Simulation summary

At the LDA level, Al$_5$N$_2$SbP$_2$ in Cm (remark: doubtful: it includes the strain energy of another functional's geometry) shows an Al$_5$N$_2$P$_3$–Al$_5$N$_2$Sb$_3$ mixing energy (Imm2 endmembers as reference) of 5.897 meV/atom.